Simulation summary

| crystal | case | theory | remark | ⁷¹Ga quadrupolar coupling constant C_Q [MHz] | electric field gradient asymmetry parameter |
|---|---|---|---|---|---|
| a-InGaZnO4 (low density, 5.24 g/cc) | Ga atom (with a share of the trapped electrons; neighbours O at 1.87, 1.90 and 1.92 Å; nearest metal Zn at 2.51 Å; 1.81 Å from the defect) at an O vacancy (charge 0; the missing O was bonded to 1 In, 1 Ga and 1 Zn; nearest metals Zn at 1.6 Å, Ga at 1.8 Å, In at 2.5 Å, Zn at 2.6 Å and In at 3.1 Å) | LAK on r2SCAN geometries | such values missed their lab check; a learned potential made the glass | -14.6 | 0.55 |